Calculated properties

[r2SCAN+rVV10] α-cristobalite SiO2(101) with 4.9 single silanols per nm², band of the O-H stretch of hydrogen-bonded OH bonded to Si (one mode per cell) at the reacting site after the step O-MoOCl3* + NH3 → O-MoOCl2(NH2)* + HCl (earlier: MoOCl4 binds at O-H and loses Cl as HCl), 1.6 nm² cell (remark: not checked against measurements; the product may have lower forms): infrared intensity I_⊥ (per cell, field perpendicular to the surface plane) = 300 km/mol